La substituting for Al paired with La substituting for Al (La_Al–La_Al) in sapphire (Al₂O₃) (charge -1, spin 1/2, about C1 symmetry) was studied in PBEsol on HSE06 geometries, where its sum of Al atomic spin populations equals 0.17 electrons, its sum of La atomic spin populations equals 0.44 electrons and its sum of O atomic spin populations equals 0.39 electrons.